{"formula": "NH2⁻ formation from Si(NH2)4 by gas-phase DEA with loss of neutral Si(NH2)3", "xc": "PBE0-D3(BJ)//ωB97X-D3(BJ)", "remark": "not checked against measurements", "thermochemical threshold energy at 0 K [eV]": 4.10}
{"formula": "hexagonal SrPd5", "sg": "P6/mmm, #191", "case": "r2SCAN structure", "xc": "r2SCAN + Boltzmann transport with a constant mean free path", "remark": "this method missed its lab check; the mean Hall coefficient's sign depends on the scattering that is assumed; the bands' parts of the mean Hall coefficient nearly cancel, so unequal scattering could change even its sign", "ordinary weak-field Hall coefficient at 295 K (negative if electron-like) (field along a) [×10⁻¹⁰ m³/C]": 0.270, "ordinary weak-field Hall coefficient at 295 K (negative if electron-like) (field along c) [×10⁻¹⁰ m³/C]": 2.12, "ordinary weak-field Hall coefficient at 295 K (negative if electron-like) (averaged over directions) [×10⁻¹⁰ m³/C]": 0.887}
{"formula": "non-crystalline SiO2 with 4.1 surface OH groups per square nanometer", "case": "HfCl4 adsorbed on a full inhibitor layer of (dimethylamino)trimethylsilane (bound by SiMe3(NMe2) + H* → SiC3H9* + C2H7N; 2.8 per nm²), 1.45 nm² cell", "xc": "transition-state theory on ωB97M-V//r2SCAN+rVV10", "remark": "not checked against measurements; one patch of a glass that a learned potential made; the slab has a lower form; with estimated vibrations", "Arrhenius activation energy of molecular desorption (250 °C) [eV]": 0.51, "log10 of the rate constant of molecular desorption in s⁻¹ (150 °C)": 10.4, "log10 of the rate constant of molecular desorption in s⁻¹ (250 °C)": 11.6, "log10 of the rate constant of molecular desorption in s⁻¹ (350 °C)": 12.4}
{"formula": "substitutional fluorine impurity (F_O) in amorphous InGaZnO4", "case": "at an O site originally bonded to Ga at 1.92 Å, Zn at 2.00 Å, Ga at 2.11 Å, In at 2.25 Å", "xc": "HISS", "remark": "a learned potential made the glass; not checked against measurements; one site in one model", "transition level below conduction band (+1/-1) [eV]": -0.46}
{"formula": "gaseous MoF2(NH2)⁻", "case": "triplet, anion of: amidodifluoromolybdenum", "xc": "ωB97X-D3(BJ)", "remark": "a ground state's spin is unsure", "Hirshfeld charge on the Mo atom [e]": 0.06, "Hirshfeld charge on each F atom [e]": -0.38, "Hirshfeld charge on the amido ligand [e]": -0.30, "Hirshfeld spin population on the Mo atom": 1.83, "Hirshfeld spin population on each F atom": 0.06, "Hirshfeld spin population on the amido ligand": 0.05}
{"formula": "HfZrO4", "sg": "Pc", "case": "vacancy of O next to interstitial H, polar orthorhombic phase, Hf and Zr in alternate (001) planes, charge -3, at a 3-fold site of O, C1 symmetry, local vibrational mode: the highest of 3", "xc": "r2SCAN", "harmonic wavenumber [cm-1]": 1602, "harmonic wavenumber (96-site cell, one k-point) [cm-1]": 1584, "harmonic wavenumber (D in place of the defect's H) [cm-1]": 1138}
{"formula": "a-GaZnO (Ga:Zn = 1:2)", "case": "O atom (bonded to 1 Ga and 2 Zn; 3.61 Å from the defect) at an O vacancy (charge +2; the missing O was bonded to 2 Ga and 2 Zn; nearest metals Zn at 1.6 Å, Zn at 2.1 Å, Ga at 2.4 Å, Ga at 2.9 Å and Zn at 3.1 Å)", "xc": "LAK on r2SCAN geometries", "remark": "such values missed their lab check; a learned potential made the glass; includes a lasting rearrangement of the glass", "quadrupole coupling C_Q of ¹⁷O [MHz]": 4.53}
{"formula": "cyclo[CCCHCHCH] adsorbed on Al/Ni-terminated NiAl(110)", "xc": "optB88-vdW//rev-vdW-DF2", "remark": "the same calculation in rev-vdW-DF2 missed its lab check", "formation energy (against CH4(g) and H2(g)) [eV]": 6.41}